Compound & System & Functional & Remark & Vacuum-level shift ΔE_vac from the unmodified surface, with the slab-interior potential as reference [eV] \\
\hline
rearranged form of fluorinated α-Al2O3(1-102), with terminal F and bridging F, after adsorbing 6.6 HF per nm² & 1.22 nm² cell & rev-vdW-DF2//r2SCAN+rVV10 & a rebuilt layer, which a real surface needn't reach & -0.50 \\